Simulation summary

LaAuAl5 (P4/mmm) by r²SCAN -> average QTAIM atomic volume of La 21.7 Å3, average QTAIM atomic volume of Au 38.0 Å3, average QTAIM atomic volume of Al 16.2 Å3
ScZr2Ru4Al (R-3m) by r²SCAN -> average QTAIM atomic volume of Sc 9.7 Å3, average QTAIM atomic volume of Zr 12.6 Å3, average QTAIM atomic volume of Ru 21.4 Å3, average QTAIM atomic volume of Al 7.7 Å3
SnGeS3 (P21/c) by r2SCAN+rVV10 -> average QTAIM atomic volume of Sn 25.1 Å3, average QTAIM atomic volume of Ge 12.7 Å3, average QTAIM atomic volume of S 28.2 Å3
C4H7BrINS2 (Cc) by r2SCAN+rVV10 -> average QTAIM atomic volume of C 8.7 Å3, average QTAIM atomic volume of H 5.9 Å3, average QTAIM atomic volume of N 10.4 Å3, average QTAIM atomic volume of S 26.4 Å3, average QTAIM atomic volume of I 41.6 Å3, average QTAIM atomic volume of Br 39.0 Å3
YIn4I7 (C2/m) by r2SCAN+rVV10 -> average QTAIM atomic volume of Y 15.4 Å3, average QTAIM atomic volume of In 33.5 Å3, average QTAIM atomic volume of I 47.7 Å3
Ni6AlB2 (Immm) by r²SCAN -> average QTAIM atomic volume of Ni 11.2 Å3, average QTAIM atomic volume of Al 4.7 Å3, average QTAIM atomic volume of B 7.1 Å3
LiMn(AsO4)(CO3) (P21) by r2SCAN+U -> average QTAIM atomic volume of Li 3.4 Å3, average QTAIM atomic volume of Mn 6.9 Å3, average QTAIM atomic volume of C 3.4 Å3, average QTAIM atomic volume of As 7.7 Å3, average QTAIM atomic volume of O 16.3 Å3
Mg4PdCu3 (P4/mmm) by r²SCAN -> average QTAIM atomic volume of Mg 5.8 Å3, average QTAIM atomic volume of Pd 28.7 Å3, average QTAIM atomic volume of Cu 23.7 Å3
Sc8C3As2 (C2/m) by r²SCAN -> average QTAIM atomic volume of Sc 13.5 Å3, average QTAIM atomic volume of C 20.9 Å3, average QTAIM atomic volume of As 40.1 Å3
Sc2RuGe2 (P4/mbm) by r²SCAN -> average QTAIM atomic volume of Sc 11.0 Å3, average QTAIM atomic volume of Ru 23.0 Å3, average QTAIM atomic volume of Ge 20.6 Å3
Y5MgRh4 (P4/mmm) by r²SCAN -> average QTAIM atomic volume of Y 16.0 Å3, average QTAIM atomic volume of Mg 26.8 Å3, average QTAIM atomic volume of Rh 27.1 Å3
CeCdV2O8 (I-4m2) by r²SCAN -> average QTAIM atomic volume of Ce 14.9 Å3, average QTAIM atomic volume of Cd 13.6 Å3, average QTAIM atomic volume of V 7.5 Å3, average QTAIM atomic volume of O 14.8 Å3
ScZr2Sb2 (P4/mbm) by r²SCAN -> average QTAIM atomic volume of Sc 14.4 Å3, average QTAIM atomic volume of Zr 18.6 Å3, average QTAIM atomic volume of Sb 31.8 Å3
Cs3TlO2 (Pmmn) by r2SCAN+rVV10 -> average QTAIM atomic volume of Cs 37.0 Å3, average QTAIM atomic volume of Tl 39.9 Å3, average QTAIM atomic volume of O 17.1 Å3
Ba5Mg4Zn (P4/mmm) by r²SCAN -> average QTAIM atomic volume of Ba 35.6 Å3, average QTAIM atomic volume of Mg 45.9 Å3, average QTAIM atomic volume of Zn 40.6 Å3
La2Ti2O5Se2 (C2/m) by r²SCAN -> average QTAIM atomic volume of La 18.3 Å3, average QTAIM atomic volume of Ti 7.8 Å3, average QTAIM atomic volume of O 15.3 Å3, average QTAIM atomic volume of Se 28.5 Å3
La2MgAu3Sn4 (P-4m2) by r²SCAN -> average QTAIM atomic volume of La 24.7 Å3, average QTAIM atomic volume of Mg 6.8 Å3, average QTAIM atomic volume of Au 27.8 Å3, average QTAIM atomic volume of Sn 26.8 Å3
Ni15Cu4Ge (P4/mmm) by r²SCAN -> average QTAIM atomic volume of Ni 10.8 Å3, average QTAIM atomic volume of Cu 10.5 Å3, average QTAIM atomic volume of Ge 12.2 Å3
Li5FeO4 (Pbca) by r2SCAN+U -> average QTAIM atomic volume of Li 3.0 Å3, average QTAIM atomic volume of Fe 10.0 Å3, average QTAIM atomic volume of O 17.6 Å3
BaRh2Ge2 (Fddd) by r²SCAN -> average QTAIM atomic volume of Ba 26.5 Å3, average QTAIM atomic volume of Rh 21.6 Å3, average QTAIM atomic volume of Ge 19.8 Å3
NaZn3(H2AsO4)(AsO4)2 (C2/c) by r²SCAN -> average QTAIM atomic volume of Na 8.6 Å3, average QTAIM atomic volume of Zn 9.0 Å3, average QTAIM atomic volume of H 1.2 Å3, average QTAIM atomic volume of As 7.5 Å3, average QTAIM atomic volume of O 14.2 Å3
C13H20Br2O5 (P1) by r2SCAN+rVV10 -> average QTAIM atomic volume of C 7.4 Å3, average QTAIM atomic volume of H 6.2 Å3, average QTAIM atomic volume of O 14.4 Å3, average QTAIM atomic volume of Br 37.2 Å3
PrGa6 (P4/nbm) by r²SCAN -> average QTAIM atomic volume of Pr 21.7 Å3, average QTAIM atomic volume of Ga 19.6 Å3
TaNbO5 (P2_1/c) by r²SCAN -> average QTAIM atomic volume of Ta 12.5 Å3, average QTAIM atomic volume of Nb 9.0 Å3, average QTAIM atomic volume of O 18.1 Å3